First-principles data

r²SCAN+rVV10 gives W2Se3S [P63/mmc] a cell volume per atom of 20.1 Å³/atom.